Simulation summary

We ran r2SCAN+rVV10//rev-vdW-DF2 on the dissociation of adsorbed Si2H6 into adsorbed SiH3SiH2 and H on F-precovered Mo(110) (10.7 F atoms per nm²) (surface cell area 1.12 nm²) (remark: not checked against measurements; the layer rearranges into a higher form than its reference, and a lower one may exist; an adsorbed state may be short-lived; it may split as it lands; the layer has a lower arrangement that the search missed) and found that its reaction energy relative to isolated adsorbed species, without coadsorbate interactions is -2.10 eV. We ran DFT (r2SCAN) on Cl interstitial in amorphous In-Ga-Zn-O (In:Ga:Zn = 1:1:2) (charge -1, as a chloride ion, with Cl bonded to Zn at 2.46 Å, Zn at 2.56 Å, Zn at 2.61 Å, In at 2.72 Å) (remark: a learned potential made the glass) and found that its highest local vibrational mode frequency of the defect (harmonic, frozen host) is 255 cm^-1 and its net Bader charge of that chlorine atom is -0.69 e. We ran r2SCAN+rVV10 on the reaction Si-C + H2 → Si-H + H-C of one molecule with one Si-C bond in non-crystalline silicon oxycarbide containing 9 atom % C but no H (simulation cell Si42C10O64) (one site selected for low TS energy, d(Si–C) = 2.05 Å, attacked Si with 2 O and 2 C neighbors, leaving C with 4 Si, ∠Si–C–Si = 100°, 101°, 113° from the attacked bond) (remark: this method missed its lab check on reaction energies; the glass is a bond-switching model) and found that its energy of reaction from the separated gas molecule and glass, negative when energetically favored is -0.21 eV. When anatase TiO2 with 1 Hf for Ti in 8 formula units ((001) film at +2% biaxial strain, space group P2) is calculated with DD-PBE0 on r2SCAN+rVV10 geometries (remark: not checked against measurements), the calculated electronic band gap is 3.54 eV. We ran DFT (r2SCAN) on TiSi2 (Fddd, orthorhombic) (C54 crystal, b axis shortest and c longest, stretched parallel to [110], all but the axial stress relaxed) and found that its bond length d of the most stretched Si–Si pair at a tensile strain of 16.2% is 3.403 angstrom and its bond length d of the most stretched Si–Si pair at a tensile strain of 17.5% is 3.578 angstrom. We ran ωB97M-V//ωB97X-D3(BJ) on gaseous SiCl2(NMe2) (name: dichloro(dimethylamido)silicon) and found that its Si 3p contribution to the orbital from which the electron is removed in vertical ionisation is 28 %, its Si 3s contribution to the orbital from which the electron is removed in vertical ionisation is 23 %, its Cl 3p contribution to the orbital from which the electron is removed in vertical ionisation is 20 %, its N 2p contribution to the orbital from which the electron is removed in vertical ionisation is 19 %, its hole-orbital weight outside the occupied free-atom shells (vertical ionization) is 5 % and its root-mean-square orbital radius r_rms of the electron removed by vertical ionization is 1.9 angstrom. We ran r2SCAN+rVV10 on a C atom (bonded to H and 2 C; the highest in binding energy of 3 such; one of 2 alike) of gaseous toluene (isolated, in vacuum) and found that its length of the C–H bond is 1.08 angstrom and its C–C bond length is 1.39 angstrom. We ran r2SCAN-D4//ωB97X-D3(BJ) on gaseous HCNH (name: iminomethyl radical) (remark: not checked against measurements) and found that its ionization energy without geometry relaxation is 8.98 eV and its negative-ion vertical detachment energy is 0.62 eV. We ran ωB97M-V//ωB97X-D3(BJ) on the gas-phase silylation Si(CH3)3(N(CH3)2) + SiH4 → CH3N(CH3)Si(CH3)2SiH3 + CH4 (remark: not checked against measurements) and found that its ΔrH(298 K) is 12.5 kJ mol⁻¹, its ΔrG(100 °C, 1 bar) is 11.1 kJ mol⁻¹, its ΔrG(200 °C, 1 bar) is 11.0 kJ mol⁻¹, its ΔrG(300 °C, 1 bar) is 11.0 kJ mol⁻¹ and its ΔrG(400 °C, 1 bar) is 11.1 kJ mol⁻¹. We ran dielectric-dependent range-separated hybrid r2SCAN on a vacancy of Pt in free-standing monolayer 1T-PtS2 (remark: such values missed their lab check) and found that its (2+/+) level relative to the valence band maximum is -0.17 eV, its (2+/+) level's depth below the conduction band minimum is 3.33 eV, its Fermi-level position of the +2/+1 charge-state transition, with the vacuum level as zero is -7.44 eV, its (+/0) level relative to the valence band maximum is 0.83 eV, its (+/0) level's depth below the conduction band minimum is 2.33 eV and its Fermi-level position of the +1/0 charge-state transition, with the vacuum level as zero is -6.44 eV. We ran RPBE//r2SCAN+rVV10 on the etch step (*O)2SiF2 + Cl(g) → (*O)SiClF2 + *O• (Cl• breaking the Si-O back bond, from the Si side; once the site has reacted with 1 HF) on amorphous SiO2 with 4.1 F per nm² (at a site where one Si atom starts bonded to F at 1.56, F at 1.57, O at 1.60, O at 1.60 Å, 1.45 nm² cell) (remark: r2SCAN+rVV10 missed its lab check on barriers; one patch of a glass that a learned potential made; one site of one small amorphous model; semilocal DFT tends to lower or remove radicals' barriers; the surface is metastable, as it has a lower form; without the halogen atom's spin-orbit coupling) and found that its relative energy of the transition state, with the separated reactants as zero is 1.29 eV. When Cd adatom on freestanding h-BN monolayer with a one-ring, six-atom pore, 6 rim atoms each bonded to one H is calculated with HSE06+rVV10 on r2SCAN+rVV10 geometries (remark: the same calculation in r2SCAN+rVV10 missed its lab check), the E_sheet + E_free atom − E_sheet+atom at the most stable site is 0.17 eV, the saddle-point energy for permeation relative to the free atom is 1.91 eV, the relative energy of the deepest site (zero: adatom on pristine sheet) is -0.01 eV and the energy difference between the penetration transition state and an adatom on the pristine sheet, positive if the transition state is higher is 2.07 eV.